Calculated properties

Q: What does PBEsol+DMFT give for V$_2$CO (space group No. 63)?
A: The calculated band gap E$_g$ is 0.00 eV.

Task: estimate the PET-OMat-S (machine-learned potential) result for CaAg$_2$Ga (space group No. 166).
Answer: softest optical mode frequency at q = 0 (negative if unstable) 15.50 1/cm

Q: What does HSE06 give for Ta$_3$VPt$_4$ (space group No. 42)?
A: The formation energy per atom is -0.80 eV/atom.

Q: What does r2SCAN+SOC give for Zr$_3$Sn (space group No. 221)?
A: The D(E) averaged from about 0.4 eV below to about 0.4 eV above E$_F$ is 1.118 states/eV per atom.

Task: estimate the PET-OMat-S (machine-learned potential) result for a (100) slab of FeIr$_2$Rh (space group No. 139) (t$_{film}$ = 5.7 Å).
Answer: E$_{surf}$ 2.70 J/m2

Task: estimate the HSE12 result for a (100) slab of KLiZnTe$_2$ (space group No. 12) (t$_{film}$ = 18.0 Å).
Answer: calculated smallest direct gap 2.673 eV

Task: estimate the r2SCAN result for neutral Mo on the Ru site (MoRu) (next to 6 Ru, 4 Ta and 4 W) in Ta$_2$W$_2$MoRu$_5$ (space group No. 10) (supercell of 30 atoms).
Answer: mean outward displacement of first-shell atoms from the defect site 0.001 Å and max. displacement of host atoms 0.041 Å

Q: What does r2SCAN give for In substituting for Si in Fe3Si (space group Fm-3m) (1 in 8) (remark: doubtful)?
A: The cell spin magnetic moment is 54.09 μ_B.

Task: estimate the HSE06 result for a neutral Ga vacancy (site 3 of 4) in Ga6P2As3Sb (space group Pmm2) (24-atom cell, from the pure elements) (remark: doubtful: it includes the strain energy of another functional's geometry).
Answer: E$_f$ 4.40 eV

Q: What does r2SCAN give for a neutral native La interstitial (La$_{i}$) in LaY$_3$As$_4$ (space group No. 65) (supercell of 32 atoms)?
A: The max. displacement of host atoms is 2.458 Å.

Q: What does PBEsol give for Ba$_6$As$_4$BiSb (space group No. 157)?
A: The polycrystalline shear wave velocity is 1.672 km s⁻¹ and the Debye temperature Θ$_D$ from the average sound velocity is 165.9 K.

Task: estimate the PBEsol+D3(BJ) result for a two-dimensional (2D) nanosheet of HgHI (space group No. 1) (1-layer).
Answer: electron effective mass 0.29 mₑ

Task: estimate the r2SCAN result for a neutral Al vacancy (site 4 of 4) in GaAl4B3N8 (space group Cm) (32-atom cell, from the pure elements).
Answer: E$_f$ 8.65 eV

Task: estimate the PBEsol result for a thin film exposing the (110) face of AuSn (approximately 15 Å thick, with Ni on the outermost Au sites).
Answer: vacuum work function 4.25 eV

Q: What does PBEsol give for the neutral Cu vacancy (VCu) in AuCu$_3$ (space group No. 194) (supercell of 24 atoms)?
A: The D(E) averaged from about 0.4 eV below to about 0.4 eV above E$_F$ is 0.315 states/eV per atom.

Q: What does LDA give for a neutral Ni vacancy in Ti3Ni2Si3 (space group Cmcm) (48-atom cell, from the pure elements) (remark: doubtful: it includes the strain energy of another functional's geometry)?
A: The E$_f$ is 2.08 eV.

Q: What does TM give for a (10-11) slab of V$_2$S$_3$ (space group No. 167) (t$_{film}$ = 9.3 Å)?
A: The D(E) averaged from about 0.2 eV below to about 0.2 eV above E$_F$ is 0.756 states/eV per atom.

Q: What does HSE06 give for a (001) slab of CaMgS$_2$ (space group No. 63) (t$_{film}$ = 8.2 Å)?
A: The calculated smallest direct gap is 4.159 eV.

Task: estimate the MACE-MPA-0 (machine-learned potential) result for the neutral Te vacancy (VTe) (next to 4 Cd) in ordered Cd$_{0.8}$Hg$_{0.2}$Se$_{0.2}$Te$_{0.8}$ (space group No. 8) (30-atom supercell, referenced to the pure elements).
Answer: E$_f$ 2.50 eV

Task: estimate the r2SCAN result for La$_6$Pd$_{12}$PtZn$_4$ (space group No. 229) (long dopant–dopant distance).
Answer: D(E) averaged from about 0.4 eV below to about 0.4 eV above E$_F$ 0.384 states/eV per atom and E(pair) − E(isolated defects) -0.004 eV

Q: What does BEEF-vdW give for ordered PtSe$_{1.8}$Te$_{0.2}$ (space group No. 8)?
A: The D(E) averaged from about 0.4 eV below to about 0.4 eV above E$_F$ is 0.294 states/eV per atom.

Task: estimate the r2SCAN+D4 result for Sb substituting for Te in Hg3STe2 (space group C2) (1 in 8).
Answer: calculated largest energy gap near the Fermi level 0.617 eV and calculated HOMO-LUMO gap 0.000 eV

Task: estimate the r2SCAN-L result for Ta incorporated on the Mo sublattice (TaMo) (site 3 of 3) in Nb$_6$Mo$_5$Ge (space group No. 12) (1-in-10 replacement).
Answer: D(E) averaged from about 0.4 eV below to about 0.4 eV above E$_F$ 0.669 states/eV per atom

Q: What does r2SCAN give for neutral As on the S site (AsS) (next to 2 As and 1 In) in a sheet of InAsS$_3$ (supercell of 20 atoms) (remark: doubtful)?
A: The vacuum work function is 5.85 eV.

Q: What does SG4 give for Se substituting for P in Ca2Ni4PAs3 (space group P-4m2) (1 in 4)?
A: The D(E) averaged from about 0.4 eV below to about 0.4 eV above E$_F$ is 0.563 states/eV per atom.

Q: What does HSE06 give for a (100) slab of BaPt$_2$Ga$_2$ (space group No. 129) (t$_{film}$ = 6.7 Å)?
A: The vacuum work function is 3.42 eV.

Q: What does HSE06 give for the neutral Au vacancy (VAu) in SrAuBi (space group No. 194) (supercell of 24 atoms)?
A: The calculated HOMO-LUMO gap is 0.000 eV.

Task: estimate the GAM result for a (100) slab of AgZnPS$_4$ (space group No. 82) (t$_{film}$ = 14.2 Å) (remark: doubtful: it includes the strain energy of another functional's geometry).
Answer: E$_{surf}$ 0.24 J/m2

Task: estimate the PBEsol result for Mg substituting for Sc (next to 9 Ag and 1 Au) in Sc2AuAg3 (space group P4mm) (1 in 8).
Answer: D(E) averaged from about 0.4 eV below to about 0.4 eV above E$_F$ 0.426 states/eV per atom

Q: What does HSE12s give for Hf$_2$TaS$_4$Se$_2$ (space group No. 2)?
A: The D(E) averaged from about 0.4 eV below to about 0.4 eV above E$_F$ is 0.239 states/eV per atom.

Task: estimate the TM result for B5As3Sb2 (space group C2).
Answer: calculated smallest direct gap 1.771 eV

Q: What does HISS give for a (11-20) slab of ordered Sr$_{0.25}$Ca$_{0.75}$Cu (space group No. 156) (t$_{film}$ = 4.2 Å) (remark: doubtful: it includes the strain energy of another functional's geometry)?
A: The E$_{surf}$ is 0.68 J/m2.